Simulation summary

DFT (r2SCAN) predicts that the (010) face of Zr₂CrN₃ (space group Immm) (6.7 Å film) (remark: doubtful) has a workfunction of 2.87 eV.

DFT (PBEsol) gives RhNiCuZn (space group F-43m) a density of states within about 0.4 eV of the Fermi energy of 1.309 states/eV per atom.

DFT (r2SCAN) predicts that the (010) surface of Co4PdNi3 (space group C2/m) (5.0 Å film) has a net magnetic moment μ of 1.31 μB per atom.

DFT (PBEsol) predicts that the (11-20) surface of Cd2Zn2S3Te (space group R3m) (10.1 Å film) has a calculated minimum direct energy gap of 1.277 eV.

hybrid DFT (HSE06) predicts that the (100) face of NbPd₈ (space group I4/mmm) (4.1 Å film) (remark: doubtful: it includes the strain energy of another functional's geometry) has a surface energy σ of 1.77 J/m2.

DFT (LDA) predicts that a neutral B vacancy (site 2 of 2) in Cd₅B₃O₉F (space group Cm) (36-atom cell) has a net spin magnetisation per cell of 1 Bohr magnetons and a largest single-site spin moment (m_max) of 0.462 Bohr magnetons.

r2SCAN+D3(BJ) predicts that the (001) surface of Ba2Mg2Ga (space group C2/c) (11.2 Å film) has a workfunction of 2.74 eV.

MACE-MPA-0 (machine-learned potential) gives Sb substituting for Te (next to 4 Zn) in Mg2Zn4Se3Te3 (space group Cm) (1 in 9) a ΔE_sub of 1.35 eV.

DFT (r2SCAN) gives a neutral As vacancy in SrCr₂As₂ (space group I4/mmm) (25-atom cell, from the pure elements) (remark: not the ground state; doubtful: it includes the strain energy of another functional's geometry) a formation energy E_f of 3.91 eV.

DFT (r2SCAN) gives the (001) face of LaAu₄ (space group I4/mmm) (7.2 Å film) a density of states within about 0.2 eV of the Fermi energy of 0.385 states/eV per atom.

DFT (LDA) gives Al on the Si site (next to 10 Ni) in CoNi₇Si₂Ge₂ (space group Pm) (1 in 4) (remark: doubtful: it includes the strain energy of another functional's geometry) a ΔE_sub of 0.16 eV.

DFT (r2SCAN) gives MnWIr6 (space group P-6m2) (remark: not the ground state) a density of states within about 0.4 eV of the Fermi energy of 0.689 states/eV per atom, a spin polarisation of the electronic states near the Fermi level of 39.76 %, a Voigt–Reuss–Hill shear modulus of 177.0 GPa, an E_Hill of 451.1 GPa, a largest single-site spin moment (m_max) of 3.549 Bohr magnetons and an alloy formation enthalpy from the P63/mmc parent compounds WIr₃ and MnIr₃ of -25.66 meV/atom.

DFT (PBEsol) predicts that the (110) face of Fe₈Ga (space group I4/mmm) (17.9 Å film) has a net magnetic moment μ of 1.88 μB per atom.

DFT (r2SCAN) gives K on the Sr site in SrPtAs (space group I4₁md) (1 in 10) a density of states within about 0.4 eV of the Fermi energy of 0.425 states/eV per atom.

PET-OMat-S (machine-learned potential) gives V₆Co₅Ir (space group Immm) a formation energy per atom of -0.14 eV/atom.

DFT (PBEsol) predicts that Ag2CdSnS2Se2 (space group P1) has a formation energy per atom of -0.29 eV/atom.

HSEsol gives the (001) face of Ti₂Rh (space group I4/mmm) (19.4 Å film) a calculated band gap Eg of 0.00 eV. Experimentally, bulk Ti2Rh (phase not stated) has a band gap of 0 eV (a metal, no gap).

DFT (PBEsol) predicts that Te on the Sn site in cassiterite (SnO₂) (1 in 8) has a calculated max. energy gap near EF of 0.857 eV and a calculated HOMO-LUMO energy gap ΔEHL of 0.857 eV. As measured, SnO2 (P42/mnm) has a band gap of 3.5 eV (n-type electrode).

SevenNet-l3i5 (machine-learned potential) gives Ti₆CoSe₂ (space group P-62m) an elastic constant C44 of 54.59 GPa, a VRH Poisson's ratio of 0.350, a longitudinal sound speed in the polycrystalline material of 4.888 km/s, a polycrystalline transverse sound velocity of 2.348 km/s and a Debye temperature from elastic constants of 315.1 K.

DFT (r2SCAN) gives the (110) face of MgSc₂Ir (space group Fm-3m) (4.7 Å film) an average nearest-neighbor distance ⟨dNN⟩ of 2.676 Å, a distance between the top and bottom atomic planes of the slab of 2.749 Å and a smallest interatomic separation of 2.575 Å.

DFT (r2SCAN) gives Sr5Ta2Sb2O15 (space group P3m1) a cell volume per atom of 13.4 Å³ per atom.

HISS gives the (11-20) face of ordered Cd₀.₂Zn₀.₈S₀.₄Se₀.₆ (space group R3m) (6.0 Å film) an electron affinity of 3.38 eV.

DFT (r2SCAN) gives the (110) face of TiMnRh₂ (space group P4/mmm) (6.5 Å film) a net magnetic moment μ of 1.03 μB per atom.

DFT (r2SCAN) predicts that the (10-11) surface of Ta2Nb2C3 (space group R-3m) (10.7 Å film) (remark: doubtful: the cells may differ in a second way, such as a distortion that only some of them made, so their differences needn't come from the stated change) has a density of states within about 0.2 eV of the Fermi energy of 0.383 states/eV per atom.